With PBE0, we obtain for the H–Mg complex (H<sub>i</sub>–Mg<sub>Hf</sub>) in monoclinic hafnium dioxide (P2<sub>1</sub>/c, No. 14) a binding energy (positive if they attract) (Mg_Hf(-2) + H_i(+1) → Mg_Hf–H_i(-1)) of 1.08 eV and a binding energy (positive if they attract) (Mg_Hf(-2) + H_i(-1) → Mg_Hf–H_i(-3)) of -0.26 eV.